Computed values

Task: estimate the HSE06 result for PtNi3Si4 (space group P21/m).
Answer: density of states within about 0.4 eV of the Fermi energy 0.210 states/eV per atom

Task: estimate the LDA result for Ir replacing Sc (Ir(Sc)) in trigonal Sc2C (space group P-3m1, trigonal) (1 in 18).
Answer: density of states within about 0.4 eV of the Fermi energy 0.767 states/eV per atom

Task: estimate the r2SCAN result for a neutral Ru vacancy in Ru4Ir5 (space group I4/mmm) (27-atom cell).
Answer: density of states within about 0.4 eV of the Fermi energy 0.976 states/eV per atom

Task: estimate the rev-vdW-DF2 result for neutral B at an interstitial site (B(i)) in monoclinic Ti5Se8 (space group C2/m, monoclinic) (26-atom cell).
Answer: density of states within about 0.4 eV of the Fermi energy 0.656 states/eV per atom

Task: estimate the PBEsol result for tetragonal Sc2NbZn (space group P4/mmm, tetragonal).
Answer: density of states within about 0.4 eV of the Fermi energy 0.917 states/eV per atom

Task: estimate the PBEsol result for Pb replacing Ba (Pb(Ba)) in tetragonal Ba2MnO4 (space group I4/mmm, tetragonal) (1 in 10) (remark: not the ground state).
Answer: density of states within about 0.4 eV of the Fermi energy 0.241 states/eV per atom, electron spin polarization in an energy window around EF 92.49 %, cell spin magnetic moment 15 μ_B and highest spin moment of any atom 2.478 μ_B

Task: estimate the PBEsol result for Ru substituting for Ga in Ti2GaN (space group P63/mmc) (1 in 8).
Answer: density of states within about 0.4 eV of the Fermi energy 0.448 states/eV per atom

Q: What does r2SCAN give for a neutral Au self-interstitial (Au(i)) in orthorhombic Au6Ag5Cu (space group Immm, orthorhombic) (36-atom cell)?
A: The density of states within about 0.4 eV of the Fermi energy is 0.265 states/eV per atom.

Task: estimate the r2SCAN+SOC result for Hg substituting for Al (next to 8 Al and 4 Nb) in Ti2TaNbAl12 (space group P4/mmm) (2.08% Hg).
Answer: density of states within about 0.4 eV of the Fermi energy 0.309 states/eV per atom

Task: estimate the PBEsol result for a neutral missing C atom (v(C)) (site 3 of 5) in monoclinic Zr3TiMoC5 (space group Cm, monoclinic) (30-atom cell).
Answer: density of states within about 0.4 eV of the Fermi energy 0.284 states/eV per atom

Task: estimate the optB88-vdW result for orthorhombic ordered Mg0.5Zn0.5Pd (space group Immm, orthorhombic).
Answer: density of states within about 0.4 eV of the Fermi energy 0.231 states/eV per atom

Task: estimate the PBEsol result for tetragonal Ti2MnPt2PdAl2 (space group P-4m2, tetragonal).
Answer: density of states within about 0.4 eV of the Fermi energy 0.545 states/eV per atom